We ran r²SCAN+D3(BJ)-ATM on RbAlBrCl5 [P1, #1] (remark: doubtful) and found that its electron effective mass m* is 3.20 m₀.

We ran HISS on Cd3Al3Sb3S2O [Cm] (remark: doubtful: the gap is so narrow that the bands may be inverted) and found that its electron effective mass m* is 0.16 m₀.

We ran optB88-vdW on InAsS4 [I-4, #82] and found that its electron effective mass m* is 0.91 m₀.

We ran r²SCAN on ZrVSi2O7 [C2] and found that its electron effective mass m* is 2.14 m₀.

We ran HSE on Li4ZrS4 [I-42m] and found that its electron effective mass m* is 0.71 m₀.

We ran HSE on SrCaGe (strontium calcium germanide) [F-43m, #216] and found that its electron effective mass m* is 0.46 m₀.

When AgIn2GaF6 (silver indium gallium fluoride) [P-3m1, #164] is calculated with LDA, the electron effective mass m* is 0.58 m₀.

We ran AM05 on Zn6S3Te2Se [C2] and found that its electron effective mass m* is 0.13 m₀.